Q: What does DFT-HSE06 give for Ag substituting for Al in corundum (Al₂O₃) (charge 0, spin 1, about C3 symmetry, nucleus: O with 3 Al at 1.82 to 1.95 Å and 1 Ag at 2.04 Å, 2.04 Å from the atom with the most spin, mean of 3 alike)?
A: The net p spin on the atom (in its PAW sphere) is 0.157 electrons.

Q: What does DFT-HSE06 give for Rh on Zr's site in monoclinic ZrO2 (space group P21/c) (charge +1, spin 1, about C1 symmetry, nucleus: O with 1 Rh at 2.08 Å and 3 Zr at 2.18 to 2.32 Å, 2.08 Å from the atom with the most spin)?
A: The net p spin on the atom (in its PAW sphere) is 0.011 electrons.

Q: What does DFT-HSE06 give for Al substituting for B neighboring Al substituting for B in hexagonal BN (at the measured lattice, charge +1, spin 1/2, about C2 symmetry, nucleus: N with 2 B at 1.42 to 1.43 Å and 1 Al at 1.77 Å, 2.63 Å from the atom with the most spin, mean of 2 alike)?
A: The net p spin on the atom (in its PAW sphere) is 0.063 electrons.